Q: What does DFT-r2SCAN give for an O atom (bonded to 2 Ga and 1 Zn; 2.40 Å from the defect) at an O vacancy holding one H (charge -1; as H on metal; the missing O was bonded to 1 In and 2 Ga; nearest metals In at 1.6 Å, Ga at 1.7 Å, Ga at 2.0 Å, Zn at 3.4 Å and In at 3.8 Å) in a-InGaZnO (In:Ga:Zn = 1:2:1) (remark: not checked against measurements; a learned potential made the glass; metals trap two of the electrons, and in HSE06 such forms are almost never as stable as charge +1; without the cell's charged background, about 0.2 eV higher per unit of positive charge; with the core hole its sign may differ)?
A: The initial-state chemical shift of the O 1s binding energy from its mean in the defect-free film is -0.36 eV and the initial-state chemical shift of the O 1s XPS binding energy from the same atom's defect-free value is -0.14 eV.